{"compound": "an O vacancy with added F near the interface of amorphous ZrO2 on amorphous Al2O3", "system": "1.8 Å into the amorphous ZrO2 from interface 1", "method": "r2SCAN", "remark": "one site in one model; a lower structure may be missing; not checked against measurements", "F binding energy with EF at the valence band edge of a-ZrO₂ (free-atom reference, positive = bound) [eV]": 2.90, "energy gain on capture of a free F atom (positive if bound), Fermi level at the centre of the a-ZrO₂ gap [eV]": 4.90}
{"compound": "V_O–F complex near the a-ZrO₂/a-SiO₂ interface", "system": "in the amorphous ZrO₂, 1.2 Å away from interface 1", "method": "HISS", "remark": "one site in one model; the defect moves or rebonds away from this site; a lower structure may be missing; includes a wider rearrangement of the stack; its depth differs with its charge; not checked against measurements", "F binding energy with EF at the valence band edge of a-ZrO₂ (free-atom reference, positive = bound) [eV]": 1.57, "energy gain on capture of a free F atom (positive if bound), Fermi level at the centre of the a-ZrO₂ gap [eV]": 4.50}
{"compound": "•In≡P2O dangling bond with an added F, near the HfO₂/InP(001) interface with In termination", "system": "1.0 Å inside InP from interface 2, where its bottom cation-terminated (001) surface meets HfO₂", "method": "r2SCAN", "remark": "one site in one model; the site was built around H, so may be tight; a lower structure may be missing; the passivant doesn't stay bonded at the defect; the defect moves or rebonds away from this site; its depth differs with its charge; not checked against measurements", "F binding energy Eb (free-atom reference, EF at the InP VBM, positive = bound) [eV]": 4.26}
{"compound": "Si dangling bond (backed by one Ge, one O and one Si) with added F near the interface of SiO2 on Si0.5Ge0.5(001) strained to Si", "system": "located in Si₀.₅Ge₀.₅, interface 2 at a distance of 0.7 Å", "method": "HSE06", "remark": "one site in one model; the site was built around H, so may be tight; a lower structure may be missing; not checked against measurements", "binding energy of F relative to a free F atom (positive if bound), charge state 0 before and after binding [eV]": 5.60, "F binding energy Eb (free-atom reference, EF at the Si₀.₅Ge₀.₅ VBM, positive = bound) [eV]": 5.48, "E_bind(F) (isolated-atom reference, exothermic positive, EF at midgap of Si₀.₅Ge₀.₅) [eV]": 5.60, "energy gain on capture of a neutral F atom from vacuum (Fermi level at the Si₀.₅Ge₀.₅ conduction-band minimum, positive if exothermic) [eV]": 5.60}